Computed values

Ti2Ag (I4/mmm), -1% uniaxial strain along [100] | DFT-HSE06 (remark: without LO-TO splitting) | highest zone-center phonon frequency: 312 cm-1
Ca1 Sn5 Te6 (C2/m, no. 12) | DFT-PBEsol (remark: without LO-TO splitting) | highest zone-center phonon frequency: 167 cm-1
Bi1 Cu1 O1 Te1 (P4/nmm, no. 129), +1.5% [100] uniaxial strain | DFT-PBEsol (remark: without LO-TO splitting) | highest zone-center phonon frequency: 373 cm-1
monoclinic lutetium oxyfluoride | DFT-PBEsol (remark: without LO-TO splitting) | highest zone-center phonon frequency: 625 cm-1
Si5CGe4 (I-4m2) | DFT-r2SCAN (remark: without LO-TO splitting) | highest zone-center phonon frequency: 557 cm-1
Al2 In2 N7 Sc3 (R-3m, no. 166), biaxial ε∥ = +1%, (0001) plane | DFT-HSE06 (remark: without LO-TO splitting) | highest zone-center phonon frequency: 721 cm-1
Mg1 Te5 Zn4 (I-4m2, no. 119) | r2SCAN+D4 (remark: without LO-TO splitting) | highest zone-center phonon frequency: 302 cm-1
Ba1 F2 Sr1 (R-3m, no. 166) | DFT-HSE06 (remark: without LO-TO splitting) | highest zone-center phonon frequency: 275 cm-1